| Compound | Case | Theory | Remark | Result |
|---|---|---|---|---|
| β-Si3N4(0001) (surface groups per nm²: 6.0 Si-H, 6.0 NH) | reaction N-H* + RuO4 → N-RuO3(OH)*, at a gas pressure of 10 Pa, in a 1.50 nm² simulation cell | transition-state theory on r2SCAN+rVV10 | this method missed its lab check on sticking probabilities; an electron probably moves on adsorption; the product can fall back, so it assumes a further step that takes 1 s; with estimated vibrations | lg(r_net / s⁻¹) per site, competing pathways excluded, T = 150 °C -23.0; lg(r_net / s⁻¹) per site, competing pathways excluded, T = 250 °C -20.8; lg(r_net / s⁻¹) per site, competing pathways excluded, T = 350 °C -19.4; lg(r_net / s⁻¹) per site, competing pathways excluded, T = 450 °C -18.3 |
| hydroxylated monoclinic ZrO2(-111), with 4.5 bridging OH per nm² | reaction O-H* + Zr(NMe2)4 → O-Zr(NMe2)3* + HNMe2 (Zr(NMe2)4 = tetrakis(dimethylamido)zirconium) at a full inhibitor layer of acetic acid (bound by AcOH + OH* → C2H3O2* + H2O; 4.5 per nm²), less one molecule per cell,, 1.33 nm² cell, gas at 10 Pa | transition-state theory on optB88-vdW//r2SCAN+rVV10 | not checked against measurements; an unconfirmed saddle; with estimated vibrations | lg(r_net / s⁻¹) per site, competing pathways excluded, T = 150 °C 4.2; lg(r_net / s⁻¹) per site, competing pathways excluded, T = 250 °C 4.1; lg(r_net / s⁻¹) per site, competing pathways excluded, T = 350 °C 4.0 |
| disordered RuO2 layer on Ru(0001), with 3.8 OH per nm² (a model of ruthenium's native oxide) | reaction [C4H9S]* + Ru(tmm)(CO)3 → [C4H9S]Ru(tmm)(CO)2* + CO (Ru(tmm)(CO)3 = tricarbonyl(trimethylenemethane)ruthenium) at a full inhibitor layer of butanethiol (bound by BuSH + OH* → C4H9S* + H2O; 3.8 per nm²), less one molecule per cell,, 1.57 nm² cell, gas at 10 Pa | transition-state theory on optB88-vdW//r2SCAN+rVV10 | not checked against measurements; an unconfirmed saddle; its electronic state is in doubt; one patch of a glass that a learned potential made; the reference layer relaxed to a lower form; with estimated vibrations | lg(r_net / s⁻¹) per site, competing pathways excluded, T = 150 °C -15.7; lg(r_net / s⁻¹) per site, competing pathways excluded, T = 250 °C -12.9; lg(r_net / s⁻¹) per site, competing pathways excluded, T = 350 °C -11.0 |
| amorphous Al2O3 with 7.2×10¹⁴ OH/cm² | reaction O-H* + MoCl5 → O-MoCl4* + HCl at a full inhibitor layer of aniline (bound by aniline + OH* → C6H6N* + H2O; 4.5 per nm²), less one molecule per cell,, at a gas pressure of 10 Pa, in a 1.11 nm² simulation cell | transition-state theory on optB88-vdW//r2SCAN+rVV10 | not checked against measurements; a surface atom is drawn up, over an unknown barrier; an unconfirmed saddle; one patch of a glass that a learned potential made; the slab has a lower form; with estimated vibrations | lg(r_net / s⁻¹) per site, competing pathways excluded, T = 250 °C -13.0; lg(r_net / s⁻¹) per site, competing pathways excluded, T = 400 °C -10.6; lg(r_net / s⁻¹) per site, competing pathways excluded, T = 550 °C -9.1 |
| amorphous HfO2 with 6.7×10¹⁴ OH/cm² | reaction O-H* + Ru(EtCp)2 → O-Ru(EtCp)* + EtCpH (Ru(EtCp)2 = bis(ethylcyclopentadienyl)ruthenium) at a full inhibitor layer of (dimethylamino)trimethylsilane (bound by SiMe3(NMe2) + H* → SiC3H9* + C2H7N; 2.5 per nm²), less one molecule per cell,, at a gas pressure of 10 Pa, in a 1.19 nm² simulation cell | transition-state theory on ωB97M-V//r2SCAN+rVV10 | not checked against measurements; from a constrained structure, not a true saddle; one patch of a glass that a learned potential made; with estimated vibrations | lg(r_net / s⁻¹) per site, competing pathways excluded, T = 150 °C -20.5; lg(r_net / s⁻¹) per site, competing pathways excluded, T = 250 °C -16.9; lg(r_net / s⁻¹) per site, competing pathways excluded, T = 350 °C -14.5 |
| amorphous SiO2 with 4.1×10¹⁴ OH/cm² | reaction Hhfac → hfac* + H* (by O-H scission, opening one of the surface's Si-O bonds; Hhfac = hexafluoroacetylacetone (enol)), at a gas pressure of 10 Pa, in a 1.45 nm² simulation cell | transition-state theory on r2SCAN+rVV10 | this method missed its lab check on sticking probabilities; one patch of a glass that a learned potential made; the product can fall back, so it assumes a further step that takes 1 s; the slab has a lower form; with estimated vibrations | lg(r_net / s⁻¹) per site, competing pathways excluded, T = 150 °C -12.0; lg(r_net / s⁻¹) per site, competing pathways excluded, T = 250 °C -12.9; lg(r_net / s⁻¹) per site, competing pathways excluded, T = 350 °C -13.5; lg(r_net / s⁻¹) per site, competing pathways excluded, T = 450 °C -13.9 |
| amorphous Ta2O5 with 4.7×10¹⁴ OH/cm² | reaction O-H* + HfCl4 → O-HfCl3* + HCl, at a gas pressure of 10 Pa, in a 1.27 nm² simulation cell | transition-state theory on r2SCAN+rVV10 | this method missed its lab check on sticking probabilities; a lower path may exist; one patch of a glass that a learned potential made; other bonds change too; the slab has a lower form; with estimated vibrations | lg(r_net / s⁻¹) per site, competing pathways excluded, T = 150 °C 4.1; lg(r_net / s⁻¹) per site, competing pathways excluded, T = 250 °C 4.1; lg(r_net / s⁻¹) per site, competing pathways excluded, T = 350 °C 4.1; lg(r_net / s⁻¹) per site, competing pathways excluded, T = 450 °C 4.0 |
| pristine W(110) | reaction MoOCl4 → MoOCl3* + Cl* at a full inhibitor layer of bis(dimethylamino)dimethylsilane (bound by SiMe2(NMe2)2 → SiC4H12N* + C2H6N*; 1.3 per nm²), at a gas pressure of 10 Pa, in a 1.48 nm² simulation cell | transition-state theory on optB88-vdW//r2SCAN+rVV10 | not checked against measurements; from a constrained structure, not a true saddle; other bonds change too; with estimated vibrations | lg(r_net / s⁻¹) per site, competing pathways excluded, T = 250 °C 4.2; lg(r_net / s⁻¹) per site, competing pathways excluded, T = 400 °C 4.1; lg(r_net / s⁻¹) per site, competing pathways excluded, T = 550 °C 4.1 |
| pristine Ru(0001) | reaction HfCl4 → HfCl3* + Cl* at a full inhibitor layer of isopropanol (bound by iPrOH → C3H7O* + ½ H2; 3.8 per nm²), at a gas pressure of 10 Pa, in a 1.57 nm² simulation cell | transition-state theory on optB88-vdW//r2SCAN+rVV10 | not checked against measurements; from a constrained structure, not a true saddle; the inhibitors move aside, over an unknown barrier; the top may be a constrained point on the way into the layer; with estimated vibrations | lg(r_net / s⁻¹) per site, competing pathways excluded, T = 150 °C 0.4; lg(r_net / s⁻¹) per site, competing pathways excluded, T = 250 °C -0.2; lg(r_net / s⁻¹) per site, competing pathways excluded, T = 350 °C -2.2 |
| Cu(100), with half a layer of Cl in fourfold hollows (c(2×2)) | reaction Cl* + H2 → H* + HCl, at a gas pressure of 10 Pa, in a 1.01 nm² simulation cell | transition-state theory on rev-vdW-DF2//r2SCAN+rVV10 | r2SCAN+rVV10 missed its lab check on barriers | lg(r_net / s⁻¹) per site, competing pathways excluded, T = 150 °C -12.9; lg(r_net / s⁻¹) per site, competing pathways excluded, T = 250 °C -9.9; lg(r_net / s⁻¹) per site, competing pathways excluded, T = 350 °C -7.9; lg(r_net / s⁻¹) per site, competing pathways excluded, T = 450 °C -6.5 |
| TiN (100), bare | reaction Ru(EtCp)(dmpd) → Ru(EtCp)* + dmpd* (Ru(EtCp)(dmpd) = (2,4-dimethylpentadienyl)(ethylcyclopentadienyl)ruthenium) at a full inhibitor layer of butylphosphonic acid (bound by BuPO3H2 → PC4H10O3* + ½ H2; 5.6 per nm²), at a gas pressure of 10 Pa, in a 1.78 nm² simulation cell | transition-state theory on optB88-vdW//r2SCAN+rVV10 | not checked against measurements; a structure isn't fully relaxed; a surface atom is drawn up, over an unknown barrier; from a constrained structure, not a true saddle; its electronic state is in doubt; the final products' energy is unknown; with estimated vibrations | lg(r_net / s⁻¹) per site, competing pathways excluded, T = 150 °C -124.9; lg(r_net / s⁻¹) per site, competing pathways excluded, T = 250 °C -101.3; lg(r_net / s⁻¹) per site, competing pathways excluded, T = 350 °C -85.3 |
| Mo native oxide, modeled as a-MoO3 with 4.1 OH/nm² | reaction butanal → butanal* (bound by its C and its O), at a gas pressure of 10 Pa, in a 1.46 nm² simulation cell | transition-state theory on optB88-vdW//r2SCAN+rVV10 | r2SCAN+rVV10 missed its lab check on sticking probabilities; a lower path may exist; one patch of a glass that a learned potential made; the product can fall back, so it assumes a further step that takes 1 s; with estimated vibrations | lg(r_net / s⁻¹) per site, competing pathways excluded, T = 150 °C -8.3; lg(r_net / s⁻¹) per site, competing pathways excluded, T = 250 °C -9.4; lg(r_net / s⁻¹) per site, competing pathways excluded, T = 350 °C -10.2; lg(r_net / s⁻¹) per site, competing pathways excluded, T = 450 °C -10.8 |